Q: What does PET-OMat-S (machine-learned potential) give for cubic BaAg$_4$La (F$\bar{4}$3m) (remark: without LO-TO splitting)?
A: The highest Γ-point phonon frequency is 131 1/cm.

Q: What does DFT-r2SCAN give for orthorhombic LaRhPt (Imma)?
A: The E$_f$ is -1.0 eV per atom.

Q: What does DFT-HSE06 give for rhombohedral K$_3$Sc$_2$AlSb$_3$H$_3$ (R3) (remark: without LO-TO splitting)?
A: The highest Γ-point phonon frequency is 1592 1/cm.

Task: estimate the WC result for monoclinic V$_2$Au (C2/m) (-2.4% [001] uniaxial strain).
Answer: V/N 14 Å^3/atom